Computed values

Crystal & Space group & System & experiment & Theory & Remark & Result \\
\hline
TiNi5 & F-43m & - & - & r2SCAN meta-GGA & - & density of states N(E) averaged over approximately E$_F$ ± 0.4 eV 1.019 states/eV per atom \\
orthorhombic SrNiO$_2$ & Cmcm & (001)-oriented surface, 3.7 Å film & - & GGA-PBEsol & - & average nearest-neighbor distance ⟨d$_{NN}$⟩ 1.967 Å; film thickness (nucleus to nucleus) 2.208 Å; minimum nearest-neighbour distance 1.814 Å \\
triclinic La$_8$O$_4$SeS$_7$ & P1 & - & - & PBE+D3(BJ) & doubtful & CBM effective mass 1.54 m_e \\
Fe$_3$Sn & - & (0001)-cut slab, about 8 Å thick, with Re for the outermost Sn & - & GGA-PBEsol & doubtful & density of states N(E) averaged over approximately E$_F$ ± 0.2 eV 1.109 states/eV per atom; spin polarisation of the electronic states near the Fermi level -50.77 %; highest spin magnetic moment among all atomic sites 2.282 Bohr magnetons \\
monoclinic GeSi$_7$ & Pm & neutral point defect V$_\text{Si}$ (site 4 of 7), 32-atom cell, Ge-rich & - & GGA-PBEsol & - & defect formation energy 3.47 eV \\
RuAl & - & (110) film, about 11 Å thick, with Ge for the outermost Al & - & GGA-PBEsol & - & density of states N(E) averaged over approximately E$_F$ ± 0.2 eV 0.824 states/eV per atom \\
Ba2ScTaO6 & P4/mmm & Cl substituting for O (next to 1 Ta), 1 in 24 & - & GGA-PBEsol & doubtful & total spin magnetic moment of the cell 0.004 Bohr magnetons; highest spin magnetic moment among all atomic sites 0.001 Bohr magnetons \\
orthorhombic Pb$_2$TeSe & Pmc2$_1$ & (110)-oriented surface, 12.9 Å film & - & DFT-LDA & - & electron affinity (EA) 4.20 eV \\
tetragonal YInV$_2$O$_8$ & I-4 & neutral point defect Vac$_\text{O}$ (3-fold site), 24-atom cell & - & GGA-PBEsol & doubtful: the moment doesn't fit the electron count, so bands are partly filled on this k-mesh & total spin magnetic moment of the cell 0.712 Bohr magnetons; highest spin magnetic moment among all atomic sites 0.711 Bohr magnetons \\
monoclinic LiH$_2$N & C2 & neutral point defect V$_\text{Li}$ (14-fold site), 32-atom cell & - & GGA-PBE & - & total spin magnetic moment of the cell 1.001 Bohr magnetons; highest spin magnetic moment among all atomic sites 0.186 Bohr magnetons \\
monoclinic Hf$_2$TiSe$_6$ & C2/m & - & - & PBE+D3(BJ) & - & formation energy from the elements -1.25 eV atom⁻¹ \\
SnCuO2 & P4mm & sheet, 3 layers & - & PBE+D3(BJ) & doubtful & work function Φ 5.12 eV \\
MgMn4O6 & P-1 & - & - & DFT-LDA & - & calculated largest E$_g$ near the Fermi energy 0.311 eV; calculated HOMO-LUMO energy gap ΔE$_{HL}$ 0.311 eV \\
WVS2Se2 & P-6m2 & P substituting for Se, 1 in 8 & - & PBE+D3(BJ) & - & substitution energy E$_{sub}$ 1.34 eV \\
orthorhombic Ge$_2$PBr & Pmn2$_1$ & free-standing 2D crystal, 1 layer & - & rev-vdW-DF2 & - & average nearest-neighbor distance ⟨d$_{NN}$⟩ 2.499 Å; height difference Δz between the highest and lowest atoms 8.613 Å; lattice parameter a 3.758 Å; unit cell dimension b 4.501 Å \\
MnPtSb & - & (110)-cut slab, about 11 Å thick & - & GGA-PBE & - & calculated band gap E$_g$ 0.00 eV \\
orthorhombic Ni$_6$CuIn$_3$Au$_2$ & Pmm2 & - & - & PET-OMat-S (machine-learned potential) & doubtful: the cell and its end members may not have kept one structure & ΔE$_{mix}$ vs. Pmm2 Ni$_6$CuIn$_5$ and Pmm2 Ni$_6$CuAu$_5$ -9.064 meV/atom \\
orthorhombic PtPdGeSi & Pmn2$_1$ & - & - & GGA-PBE & - & volume 16.0 Å3/atom \\
tetragonal HfTiN$_2$ & P4/mmm & - & - & DFT-LDA & doubtful & ΔE$_{mix}$ vs. Fm-3m TiN and Fm-3m HfN 42.56 meV/atom \\
trigonal SnO$_2$ & P3$_1$21 & (0001)-oriented surface, 6.3 Å film & SnO2 (P42/mnm): electron affinity 4.9 eV & HSE06+D3(BJ) & - & electron affinity (EA) 6.07 eV \\
hexagonal AlCu & P-6m2 & (11-20)-oriented surface, 5.5 Å film & - & r2SCAN meta-GGA & - & work function Φ 4.10 eV \\
TiO$_2$ (anatase) & - & - & bulk modulus 190 GPa (anatase, 298 K, isothermal) & DFT-LDA & - & bulk modulus 193 GPa \\
monoclinic CoNiGeSi & P2$_1$/m & - & - & SevenNet-0 (machine-learned potential) & - & formation energy from the elements -0.40 eV atom⁻¹ \\
trigonal ZrTiS$_4$ & P-3m1 & point defect Br$_\text{S}$ (next to 3 Zr), 1 in 16 & - & PBE+D3(BJ) & - & lattice parameter a 3.498 Å; lattice parameter c 11.38 Å; average nearest-neighbor distance at the 3-coordinate dopant site 2.743 Å; volumetric strain based on volume per atom 1.050 % \\